Computed values

At the r2SCAN on HSE06 geometries level, Bi on the La site (Bi_La) in hexagonal La2O3 (charge +1, spin 1/2, about C3v symmetry, nucleus: La with 7 O at 2.35 to 2.71 Å, 2.48 Å from the atom with the most spin, mean of 6 alike) (remark: this charge is never the stable one; the isotropic part lacks core polarization) shows an isotropic part of the ¹³⁹La hyperfine tensor of -1.18 MHz and a lanthanum-139 axial hyperfine parameter b (with A∥ = a + 2b) of 1.32 MHz.